Calculated properties

orthorhombic Ga4CuRuSc2 (No. 38) | DFT-r2SCAN | average interband ε₂ between 800 and 2500 nm: 31
orthorhombic Ir2Ru3Nb3 (No. 47) | DFT-r2SCAN | average interband ε₂ between 800 and 2500 nm: 53
tetragonal Nb2TaGe (No. 82) | DFT-r2SCAN | average interband ε₂ between 800 and 2500 nm: 48
trigonal InZn2As2 (No. 164) | DFT-r2SCAN | average interband ε₂ between 800 and 2500 nm: 7.9